Simulation summary

According to DFT-HSE06, C on the S site (C$_{\mathrm{S}}$) in 2H-MoS$_{2}$ (P6$_{3}$/mmc) (2H phase, experimental lattice constants, charge state 0, C_3v symmetry) has an average distance between the defect C atom and 3 neighboring Mo atoms of 2.010 angstrom.